Calculated properties

When trigonal Br6LiOsRb [P312] is calculated with r2SCAN+rVV10, the energy above hull is 73 meV/atom, the cohesive energy is 3.13 eV/atom, the density is 4.33 g/cm³ and the formation energy with spin-orbit coupling is -0.922 eV/atom.
We ran r2SCAN shifted to the HSE06 gap + SOC on orthorhombic astatine iodide [Cmcm] and found that its computed onset above band gap is 0.58 eV, its onset of direct absorption at 10 per μm is 2.05 eV, its direct absorption at 589 nm is 20 per μm and its efficiency of an ideal solar cell 0.5 μm thick by direct absorption is 15.3 %.